PBEsol gives the (010) surface of PtNiSi2 in Pmc21 (11.6 Å film) a vacuum work function of 4.75 eV.
MS2 predicts that the rhombohedral RuCoAl4(11-20) surface in R-3m (film 6.1 angstroms in thickness) has a vacuum work function of 4.45 eV.
PBEsol predicts that the (10-10) surface of NiAs-type SnCu in P63/mmc (14.3 Å film) has a vacuum work function of 4.36 eV.
LDA gives the orthorhombic IrNi2Au(110) surface in Pmmm (film 8.7 angstroms in thickness) (remark: doubtful) a vacuum work function of 5.58 eV.
PBE predicts that the (110) surface of Nb3Al8 in C2/m (10.6 Å film) has a vacuum work function of 4.20 eV.
PBEsol predicts that the hexagonal NiFe(11-20) surface in P-6m2 (film 7.4 angstroms in thickness) has a vacuum work function of 4.34 eV.
PBE+D3(BJ) gives a sheet of orthorhombic cupric selenide in Pmmn (2 layers thick) a vacuum work function of 4.88 eV.
PBEsol gives the (100) surface of FeB-type TiSi in Pnma (6.5 Å film) a vacuum work function of 3.01 eV.
PBE+D3(BJ) predicts that the orthorhombic Au4Ag(001) surface in Immm (film 14.7 angstroms in thickness) has a vacuum work function of 4.94 eV.
revPBE predicts that the (100) surface of PdPtSi2 in Pmn21 (7.2 Å film) has a vacuum work function of 4.69 eV.
PBE predicts that the tetragonal FeCu3(110) surface in P4/mmm (film 7.2 angstroms in thickness) has a vacuum work function of 4.46 eV.
PBE predicts that a (010) film of TaNbN2 (approximately 12 Å thick, indexed in the ordered unit cell, with P on the outermost N sites) has a vacuum work function of 4.90 eV.